Calculated properties

| Crystal | Space group | Functional | Poisson's ratio (Hill) | Longitudinal sound speed in the polycrystalline material [km/s] | Transverse sound velocity v_t of the polycrystalline aggregate [km/s] | Debye temperature Θ_D from the average sound velocity [K] |
|---|---|---|---|---|---|---|
| ScHfAu2 | Fm-3m | GGA-PBEsol | 0.394 | 3.655 | 1.530 | 193.4 |
| CaSc3N | Pm-3m | GGA-PBEsol | 0.319 | 5.987 | 3.090 | 381.5 |
| Zr2CrAu | Fm-3m | HSE12s | 0.358 | 4.574 | 2.151 | 273.2 |
| NbRuAs | F-43m | GGA-PBEsol | 0.341 | 5.839 | 2.865 | 371.6 |